DFT results

reaction CdI2(g) + e⁻ → CdI⁺(g) + I(g) + 2e⁻ by CCSD(T)//ωB97X-D3(BJ) (remark: not checked against measurements) => thermochemical threshold energy at 0 K 10.93 eV
In2O3 (Ia-3) doped with lutetium to 9.5×10²⁰ cm⁻³ (3.12% of the indium sites), periodic array of neutral dopants, site beside 6 O, at the undoped r2SCAN lattice, site symmetry 2, no spin-orbit coupling by HSE06 on r²SCAN geometries (remark: not checked against measurements; another form is close in energy, and other methods may prefer it) => dopant scattering potential for electrons (rms matrix element times cell volume, between states 0.62 Å⁻¹ apart and 1.21 eV from the band edge) 47 eV Å³
the aqueous cleavage of the Si-Si bond of SiH3-SiH3 (a cluster model of silicon) by HF with HCl, 3 further explicit waters, etchant at 1 mol/L, its parts already together, direct path with no adduct by ωB97M-V/SMD//B3LYP-D4 (remark: this method missed its lab check; the change with temperature is unreliable) => Gibbs energy barrier at 80 °C (largest rise from the reactants or any minimum reached first) 121.6 kJ/mol, log10 of the Eyring rate per bond in s⁻¹ (80 °C, 1 mol/L of preassociated etchant) -5.1
amorphous indium zinc oxide with an atomic In:Zn ratio of 1:5, O atom (bonded to 1 In and 3 Zn; 2.52 Å from the defect) at an O vacancy (charge 0; the missing O was bonded to 1 In and 3 Zn; nearest metals Zn at 1.7 Å, Zn at 1.8 Å, Zn at 2.1 Å, In at 2.2 Å and Zn at 2.9 Å) by HSE06 on r²SCAN geometries (remark: such values missed their lab check; a learned potential made the glass; it may ionize in a larger cell) => quadrupole coupling C_Q of ¹⁷O 2.53 MHz
h-BN, interstitial Al atom (Al_i) by r²SCAN+rVV10 (remark: the spin is unsure; a lower state may be missing) => unpaired electrons (charge +3) 0.0, unpaired electrons (charge +1) 0.0, unpaired electrons (charge 0) 1, unpaired electrons (charge -1) 0.0, local moment on the Al atom (charge 0, in its PAW sphere) 0.10 μB
(Mg, Nb) co-doped layered hexagonal GaN with 16.7% Mg and 8.33% Nb on the cation sites, layers held flat, stress-free, one quasi-random Ga36Mg8Nb4N48 cell by HSE06 on r²SCAN+rVV10 geometries (remark: not checked against measurements) => highest filled level relative to the wurtzite phase's (aligned at the anions) 0.42 eV, lowest empty level relative to the wurtzite phase's (aligned at the anions) -0.45 eV
gaseous pyrazole by binary-encounter-Bethe (BEB) theory on Hartree-Fock orbitals with an ωB97M-V threshold (remark: not checked against measurements) => electron-impact ionization rate coefficient (Maxwellian electrons, kT = 2 eV) 2.9e-16 m³/s, electron-impact ionization rate coefficient (Maxwellian electrons, kT = 3 eV) 2.1e-15 m³/s, electron-impact ionization rate coefficient (Maxwellian electrons, kT = 5 eV) 1.3e-14 m³/s, electron-impact ionization rate coefficient (Maxwellian electrons, kT = 10 eV) 6.5e-14 m³/s
solution-phase equilibrium C2H2N3⁻ + [Cu(H2O)6]²⁺ ⇌ [Cu(C2H2N3)(H2O)5]⁺ + H2O (solvent: water), ligand, in any protonation state: 1,2,4-triazole by PBE0-D3(BJ)/SMD//B3LYP-D4 with no outer waters (remark: the same calculation in ωB97M-V/SMD missed its lab check; the method's mean absolute error on like measurements is 8.8 log units) => log10 of the binding constant at 25 °C 14.1